DFT results

Calculations on Cu on Si's site in 4H-SiC in P63mc (4H polytype, charge -1, spin 1, on the hexagonal site of Si, about C3v symmetry, nucleus: C with 3 Si at 1.82 Å and 1 Cu at 2.00 Å, 2.0 Å from the atom with the most spin) with r2SCAN on HSE06 geometries (remark: not fully relaxed; in a test radical the isotropic part was over 25% off the all-electron value) yield a ¹³C isotropic hyperfine parameter a_iso of -0.99 MHz and a dipolar part of the ¹³C hyperfine interaction, (A∥ − A_iso)/2 of -0.51 MHz.